Hf2NbB4 in Immm by GGA-PBEsol → optical reflectivity at a wavelength of 589 nm 52.84 %, refractive index at 589 nm 3.387, refractive index at 193 nm 2.109, 193 nm extinction coefficient 2.052
AlSc2CSn in P4/mmm, #123 by GGA-PBEsol → optical reflectivity at a wavelength of 589 nm 49.40 %, refractive index at 589 nm 3.177, 589 nm extinction coefficient 2.769, refractive index at 193 nm 1.332, 193 nm extinction coefficient 1.992